{"formula": "a-Si40N40O20", "case": "carbon at the nitrogen position, mean over sites", "xc": "HSE06", "remark": "this method missed its lab check in oxides; a learned potential made the glass", "E_vert(+2→+1) referenced to the valence band maximum [eV]": 1.74, "Ec − E_vert(+2→+1) [eV]": 2.98, "E_vert(0→-1) referenced to the valence band maximum [eV]": 3.07, "Ec − E_vert(0→-1) [eV]": 1.61, "E_vert(-1→0) referenced to the valence band maximum [eV]": 1.25, "Ec − E_vert(-1→0) [eV]": 3.43}
{"formula": "amorphous TiO2", "case": "Pd on Ti's site, mean over sites", "xc": "HSE06", "remark": "this method missed its lab check; a learned potential made the glass; only 3 of 6 sites gave a value", "E_vert(-2→-3) referenced to the valence band maximum [eV]": 4.30, "Ec − E_vert(-2→-3) [eV]": -0.07}
{"formula": "amorphous Si3N4", "case": "Ba on Si's site, mean over sites", "xc": "HSE06", "remark": "this method missed its lab check in oxides; a learned potential made the glass; only 2 of 6 sites gave a value", "E_vert(-1→0) referenced to the valence band maximum [eV]": 0.96, "Ec − E_vert(-1→0) [eV]": 3.37}
{"formula": "a-Zr33.33O66.67", "case": "nickel in an interstitial position, mean over sites", "xc": "HSE06", "remark": "this method missed its lab check; a learned potential made the glass; only 2 of 6 sites gave a value", "E_vert(+3→+4) referenced to the valence band maximum [eV]": -0.43, "Ec − E_vert(+3→+4) [eV]": 5.75}
{"formula": "a-La18.18Si18.18O63.64", "case": "silver in an interstitial position, mean over sites", "xc": "HSE06", "remark": "this method missed its lab check; a learned potential made the glass; only 3 of 6 sites gave a value; often inside a band", "E_vert(+2→+3) referenced to the valence band maximum [eV]": -0.84, "Ec − E_vert(+2→+3) [eV]": 6.62}
{"formula": "a-Zr18.18Al18.18O63.64", "case": "silver in an interstitial position, mean over sites", "xc": "HSE06", "remark": "this method missed its lab check; a learned potential made the glass", "E_vert(+3→+2) referenced to the valence band maximum [eV]": 3.25, "Ec − E_vert(+3→+2) [eV]": 2.04, "E_vert(+2→+1) referenced to the valence band maximum [eV]": 1.99, "Ec − E_vert(+2→+1) [eV]": 3.28, "E_vert(0→+1) referenced to the valence band maximum [eV]": 2.74, "Ec − E_vert(0→+1) [eV]": 2.59}